First-principles data

The reaction Hf(NMe2)4 → C8H23HfN4* + H* (by C-H scission; Hf(NMe2)4 = tetrakis(dimethylamido)hafnium) at a full inhibitor layer of pivalic acid (bound by tBuCOOH → C5H9O2* + ½ H2; 3.4 per nm²), less one molecule per cell, on clean copper (111) surface (A = 1.48 nm², P = 10 Pa) was studied in transition-state theory on optB88-vdW//r2SCAN+rVV10 (remark: not checked against measurements; no path to this product was searched; the inhibitors move aside, over an unknown barrier; with estimated vibrations), where its lg(k_rev/s⁻¹), T = 250 °C equals 7.7.
The reaction MoF6 → MoF5* + F* at a full inhibitor layer of pyridine (bound by pyridine → C5H4N* + ½ H2; 4.7 per nm²), less one molecule per cell, on bare W(110) (1.48 nm² cell, gas at 10 Pa) was studied in transition-state theory on optB88-vdW//r2SCAN+rVV10 (remark: not checked against measurements; from a constrained structure, not a true saddle; the inhibitors move aside, over an unknown barrier; the rate leaves out the wait in a deeper state, so may be far too fast; the top may be a constrained point on the way into the layer; with estimated vibrations), where its lg(k_rev/s⁻¹), T = 400 °C equals 4.2 and its log10 of the reaction probability per impingement at T = 400 °C equals 0.0.
The reaction MoCl5 → MoCl4* + Cl* at a full inhibitor layer of diethyl sulfide (bound by Et2S → C2H5S* + C2H5*; 2.6 per nm²), less one molecule per cell, on clean molybdenum (110) surface (A = 1.54 nm², P = 10 Pa) was studied in transition-state theory on rev-vdW-DF2//r2SCAN+rVV10 (remark: not checked against measurements; an unconfirmed saddle; its electronic state is in doubt; the inhibitors move aside, over an unknown barrier; the reference layer relaxed to a lower form; with estimated vibrations), where its lg(k_rev/s⁻¹), T = 400 °C equals 10.6.
Within transition-state theory on HSE06-D3(BJ)//r2SCAN+rVV10, the reaction O-H* + Hf(NMe2)4 → O-Hf(NMe2)3* + HNMe2 (Hf(NMe2)4 = tetrakis(dimethylamido)hafnium) at a full inhibitor layer of hexamethyldisilazane (bound by SiMe3(NHSiMe3) + H* → SiC3H9* + SiC3H11N; 2.5 per nm²) on OH-terminated amorphous HfO2 (6.7 OH nm⁻²) (A = 1.19 nm², P = 10 Pa) (remark: not checked against measurements; a surface atom is drawn up, over an unknown barrier; one patch of a glass that a learned potential made; the top may be a constrained point on the way into the layer; with estimated vibrations) is found to have a lg(k_rev/s⁻¹), T = 250 °C of 4.7.
The reaction O-H* + MoOCl4 → O-MoOCl3* + HCl on OH-terminated amorphous Al2O3 (7.2 OH nm⁻²) (A = 1.11 nm², P = 10 Pa) was studied in transition-state theory on rev-vdW-DF2//r2SCAN+rVV10 (remark: this method missed its lab check on sticking probabilities; one patch of a glass that a learned potential made; other bonds change too; the slab has a lower form), where its lg(k_rev/s⁻¹), T = 250 °C equals 8.3 and its log10 of the reaction probability per impingement at T = 250 °C equals 0.0.
Within transition-state theory on optB88-vdW//r2SCAN+rVV10, the reaction [CH3O]* + Mo(NtBu)2(NMe2)2 → NMe2* + [CH3O]Mo(NtBu)2(NMe2) (Mo(NtBu)2(NMe2)2 = bis(tert-butylimido)bis(dimethylamido)molybdenum) at a full inhibitor layer of trimethoxy(propyl)silane (bound by Si(nPr)(OMe)3 → SiC5H13O2* + CH3O*; 1.7 per nm²) on bare TiN(100) surface (A = 1.78 nm², P = 10 Pa) (remark: not checked against measurements; a higher saddle may lie on the way; an unconfirmed saddle; with estimated vibrations) is found to have a lg(k_rev/s⁻¹), T = 250 °C of 4.2 and a log10 of the reaction probability per impingement at T = 250 °C of -20.5.
The reaction C6H15O3Si* + H2 → Si(nPr)(OMe)3 + H* at a full inhibitor layer of trimethoxy(propyl)silane (bound by Si(nPr)(OMe)3 → SiC6H15O3* + ½ H2; 1.9 per nm²) on clean ruthenium (0001) surface (A = 1.57 nm², P = 10 Pa) was studied in transition-state theory on r2SCAN+rVV10 (remark: this method missed its lab check on layers' densities and losses; a barrierless path may exist; a higher saddle may lie on the way; the reference surface relaxed to a lower form), where its lg(k_rev/s⁻¹), T = 250 °C equals 10.1 and its log10 of the reaction probability per impingement at T = 250 °C equals -0.9.
The reaction FC6H4NH2 → C6H5FN* + H* (by N-H scission, opening one of the surface's Si-N bonds) on amorphous Si3N4 with 4.3 NH2 and 4.3 NH per 100 Å² of surface (A = 1.16 nm², P = 10 Pa) was studied in transition-state theory on rev-vdW-DF2//r2SCAN+rVV10 (remark: this method missed its lab check on sticking probabilities; a lower path may exist; its edge-sharing tetrahedra may be unusually reactive; one patch of a glass that a learned potential made; the slab has a lower form), where its lg(k_rev/s⁻¹), T = 250 °C equals 0.9.
Within transition-state theory on r2SCAN+rVV10, the reaction O-H* + MoOCl4 → O-MoOCl3* + HCl at a full inhibitor layer of bis(dimethylamino)dimethylsilane (bound by SiMe2(NMe2)2 + H* → SiC4H12N* + C2H7N; 2.1 per nm²) on OH-terminated amorphous SiO2 (4.1 OH nm⁻²) (A = 1.45 nm², P = 10 Pa) (remark: not checked against measurements; one patch of a glass that a learned potential made; the slab has a lower form; with estimated vibrations) is found to have a lg(k_rev/s⁻¹), T = 400 °C of 11.1 and a log10 of the reaction probability per impingement at T = 400 °C of -7.0.